Calculated properties

Within r²SCAN, the point defect B_Ga in wurtzite gallium nitride in P6₃mc (q = 0, C3v) is found to have an interatomic distance d_B–N from the defect B, averaged over 4 adjacent N atoms of 1.667 Å and a net μ_spin of 0 μB.